Calculated properties

compound; space group; system; theory; frequency ω at which the normalized cumulative κ_L of 100 nm grains reaches 50% [cm^-1]; frequency ω at which the normalized cumulative κ_L of 100 nm grains reaches 90% [cm^-1]
cubic WFeSi; F-43m; T = 600 K; r2SCAN meta-GGA; 116; 333
tetragonal In2GeS; I-42d; T = 600 K; r2SCAN+rVV10; 43; 106